sodium aluminum vanadium fluoride Na2AlVF7 (space group Imma) / HSE / calculated band gap: 3.5 eV
K2MoBr4Cl2 (space group C2/m) / r2SCAN+U+rVV10 / calculated band gap: 1.0 eV
Ba2CuUS5 (space group Cmc21) / HSE / calculated band gap: 1.1 eV
lanthanum palladium copper arsenide La2Pd3CuAs4 (space group P-4m2) / r²SCAN / calculated band gap: 0.0 eV
strontium indium phosphide SrInP (space group P4/nmm) / r2SCAN+rVV10 / calculated band gap: 0.0 eV
lanthanum yttrium indium carbide LaY2InC (space group P4/mmm) / r²SCAN / calculated band gap: 0.0 eV
intermetallic Fe2IrGa (space group P4/mmm) / r²SCAN / calculated band gap: 0.0 eV
CuGa2GeO6 (space group P1) / HSE / calculated band gap: 3.7 eV
ZnFeP2O7 (space group P2_1/c) / HSE / calculated band gap: 4.0 eV
intermetallic MgAg5Au4 (space group P-1) / r²SCAN / calculated band gap: 0.0 eV
cesium cerium neodymium sulfide Cs4Ce3NdS8 (space group R-3m) / HSE (remark: 4f levels left out) / calculated band gap: 2.8 eV
mercury cobalt plutonium oxide HgCoPu2O8 (space group Cmmm) / r2SCAN+U / calculated band gap: 0.9 eV